r2SCAN meta-GGA predicts that cleavage through a sheet of Zn on Ru sites in the (0001) plane of Ru [P63/mmc] (3.95 Zn per nm² or 1 per 4 primitive cells of the plane, neutral cell, cut between atomic planes 2.13 Å apart, with Zn in the crystal before cleaving) (remark: r2SCAN probably overstates the clean faces' magnetism) has a Zn Bader charge of 0.38 e, a minimum Zn-Ru distance of 2.673 Å and an elongation along the sheet normal of -0.02 Å.

r²SCAN on r²SCAN+rVV10 geometries gives a Zn atom (in C2H5Zn; bonded to C, and to 3 W of the surface) of the adsorbed product of the step ZnEt2 → ZnEt* + Et* on W(110) slab with a p(2×1) array of O adatoms in threefold-coordinated hollows (½ monolayer) (adsorbed at an areal density of 0.88/nm²) (remark: the product may have lower forms) a Zn Bader charge (ground state) of 0.43 e, a Bader atomic charge q(Zn) in the core-hole final state, hole charge counted of 0.68 e and a core-hole-induced increase in the adsorbate's Bader electron count (overestimates CT) of 0.79.

r2SCAN meta-GGA predicts that Zn on Ru's site in amorphous Ru50Zr50 (mean over sites) (remark: a learned potential made the glass) has a net Bader charge of Zn of -0.62 e, a volume assigned to zinc by Bader partitioning of the charge density of 17.2 Å^3, a magnetic moment of Zn of 0 μB and a nearest-neighbor distance of Zn of 2.65 Å.

r2SCAN meta-GGA gives an extra Zn atom in amorphous MgSiO3 (charge +2, mean over cells) (remark: a learned potential made the glass) a Bader charge on the zinc (Zn) atom at the migration transition state of 1.33 e, a total magnetic moment at the transition state of migration of 0.0 μB, a closest-atom distance from Zn in the transition-state configuration for migration of 1.85 Å and a strain energy of the glass at the transition state of migration of 3.70 eV.

r²SCAN on r²SCAN+rVV10 geometries predicts that a surface Zn atom (bonded to 4 O; 1.3 Å below the adsorbate-free surface's top heavy atom) beside intact adsorbed iPrOH on hydroxylated wurtzite ZnO(0001) (5.6 bridging OH/nm²) (adsorbed at an areal density of 0.92/nm²) (remark: the slab has an unscreened polarization field; at best metastable, as a reacted form is lower; a bond of the surface opens) has a Zn Bader charge (ground state) of 1.29 e and a Bader atomic charge q(Zn) in the core-hole final state, hole charge counted of 1.86 e.

r2SCAN meta-GGA gives Zn interstitial in a-Zr41Si11N48 (largest interstitial voids as initial sites, relaxed, arithmetic mean over sites) (remark: a learned potential made the glass) a net atomic charge of Zn at its resting site from Bader analysis of 0.31 e, a V_Bader(Zn) at the energy minimum of 15.1 Å^3, a magnetic moment of Zn at rest of 0 μB and a minimum interatomic distance to Zn at its resting site of 1.99 Å.

r2SCAN meta-GGA gives vacancy-mediated migration of zinc in cubic NiSi2 [Fm-3m] (on the Si sublattice, in a pair with one Si vacancy) a zinc Bader net charge in the minimum-energy state of 0.39 e, a Zn magnetic moment in the lowest-energy configuration of 0 μB, a ground-state relaxation volume of -10.3 Å^3, a nearest zinc-nickel separation in the lowest-energy state of 2.42 Å and a nearest zinc-silicon separation in the lowest-energy state of 2.66 Å.

r2SCAN meta-GGA gives Zn interstitial in a-La2Si2O7 (charge state +2, averaged over the lowest-energy site in each cell) (remark: a learned potential made the glass) a net Bader charge of Zn of 1.34 e and a total spin moment M_tot of 0.0 μB.

r2SCAN meta-GGA predicts that Zn interstitial in a-HfO2 (net charge +2, mean of the cells) (remark: a learned potential made the glass) has a Bader charge on the zinc (Zn) atom at the migration transition state of 1.28 e, a total magnetic moment at the transition state of migration of 0.0 μB, a closest-atom distance from Zn in the transition-state configuration for migration of 1.84 Å and a strain energy of the glass at the transition state of migration of 3.47 eV.

r2SCAN meta-GGA gives Zn interstitial in a-Mo2C (largest interstitial voids as initial sites, relaxed, arithmetic mean over sites) (remark: a learned potential made the glass) a net atomic charge of Zn at its resting site from Bader analysis of 0.04 e, a V_Bader(Zn) at the energy minimum of 11.1 Å^3, a magnetic moment of Zn at rest of 0 μB and a minimum interatomic distance to Zn at its resting site of 2.08 Å.

r2SCAN meta-GGA gives the Zn_i defect in orthorhombic MoN [Pnma] a Zn Bader charge of 0.64 e, a local magnetic moment on Zn of 0 μB, an Ω_rel of 16.0 Å^3, a minimum Zn-N distance of 1.86 Å and a minimum Zn-Mo distance of 2.38 Å.